Simulation summary

An O atom (in Cl2MoO; bonded to Mo, and to 2 Co of the surface) of reacted MoOCl4 (split into Cl2MoO (on Co) and 2 × Cl (on Co)) on bare Co(0001) surface (1.19 nm⁻² coverage) was studied in PBEsol ΔSCF on r2SCAN+rVV10 geometries (remark: its lab check passed, but had no case like this; other products may be lower), where its O 1s core-level binding energy relative to EF (calibrated against one experimental peak) equals 530.91 eV. bond scission in SiH3Cl* yielding SiH2Cl* + H* on Si-terminated HfSi(210) (axes chosen so that b < c < a) was studied in RPBE//rev-vdW-DF2 (remark: not checked against measurements), where its reaction energy at infinite separation of the adsorbed species equals 0.05 eV. A Ga atom (bonded to 4 O at 1.80 to 1.86 Å) in amorphous InGaZnO4 (cooled at 270 K/ps) (defect-free, quenched sample 3) was studied in r²SCAN (remark: such values missed their lab check; a learned potential made the glass), where its ⁷¹Ga quadrupolar coupling constant C_Q equals 12.0 MHz and its asymmetry parameter η of the electric field gradient tensor equals 0.60. the reaction TiCl* + H* → Ti* + HCl* on N/Ti-terminated TiN(100) was studied in optB88-vdW//rev-vdW-DF2 (remark: the same calculation in rev-vdW-DF2 missed its lab check; the saddle is only one stage's, and another may be higher; freeing the products takes more than this barrier; DFT didn't follow the whole path; a reactant or product has no intact minimum), where its energy barrier measured from the isolated adsorbed reactants equals 2.23 eV. a substrate-free HfO2 film 8 cation layers thick, cut parallel to the (101) plane of the tetragonal P42/nmc crystal (both surfaces with 4 × (2 F in place of one O) per 45 Å² cell each, indexed to a 3.6 Å × 3.6 Å × 5.2 Å cell) was studied in r2SCAN+rVV10 (remark: not checked against measurements; it may have no barrier to the lower form; only metastable), where its mean bond length of F bound to 1 cation (at the face with the higher vacuum level) equals 1.89 Å, its mean Bader charge of F bound to 1 cation (at the face with the higher vacuum level) equals -0.66 e, its average bond length of 2-fold coordinated F at the surface with the higher vacuum level equals 2.13 angstrom, its Bader charge averaged over F atoms bound to 2 cations on the face of higher vacuum level equals -0.73 e, its average bond length of 3-fold coordinated F at the surface with the higher vacuum level equals 2.20 angstrom and its Bader charge averaged over F atoms bound to 3 cations on the face of higher vacuum level equals -0.78 e. An unsupported 1.14-nm-thick nanosheet with (100) faces, made of Rh (space group Fm-3m) (6 layers of atoms, upper face decorated with ordered hydrogen adatoms (6.9 nm⁻²), J ∥ [011], T = 300 K, decomposed by projected weight in spheres around the atoms) was studied in r²SCAN, where its relative contribution of adsorbed hydrogen to the ballistic conductance equals 0.1 %, its fraction of the ballistic conductance carried by layer 1 from the top equals 16.1 %, its fraction of the ballistic conductance carried by layer 2 from the top equals 16.4 %, its fraction of the ballistic conductance carried by layer 3 from the top equals 15.7 %, its fraction of the ballistic conductance carried by layer 4 from the top equals 15.9 % and its fraction of the ballistic conductance carried by layer 5 from the top equals 17.9 %. An O atom (bonded to 2 In, 1 Ga and 1 Zn; 3.16 Å from the defect) at an O vacancy (charge 0; the missing O was bonded to 3 In; nearest metals In at 1.5 Å, In at 2.1 Å, In at 2.5 Å, Zn at 2.8 Å and Zn at 3.3 Å) in amorphous In-Ga-Zn oxide (In:Ga:Zn = 4:2:3) was studied in r²SCAN (remark: not checked against measurements; a learned potential made the glass; with the core hole its sign may differ), where its initial-state O 1s core-level shift (CLS) from the mean O binding energy in the defect-free film equals 0.36 eV and its initial-state chemical shift of the O 1s XPS binding energy from the same atom's defect-free value equals 0.07 eV. Within PBEsol (partly with r2SCAN force constants) + T-matrix and Boltzmann transport, the point defect Ru_Si in zincblende GeSi (ordered approximant, 1×10²⁶ neutral defects/m³) (remark: the same calculation in r2SCAN missed its lab check; from a small supercell, whose images affect the defect strongly; the real, disordered material conducts heat much less well) is found to have a mean phonon scattering rate at 0.5 THz due solely to defect-induced IFC changes of 0.0070 ns⁻¹, a mean phonon scattering rate at 1 THz due solely to defect-induced IFC changes of 0.12 ns⁻¹, a mean phonon scattering rate at 1.5 THz due solely to defect-induced IFC changes of 0.78 ns⁻¹, a mean phonon scattering rate at 2 THz due solely to defect-induced IFC changes of 8.3 ns⁻¹, a mean phonon scattering rate at 3 THz due solely to defect-induced IFC changes of 61 ns⁻¹ and a mean phonon scattering rate at 4 THz due solely to defect-induced IFC changes of 56 ns⁻¹.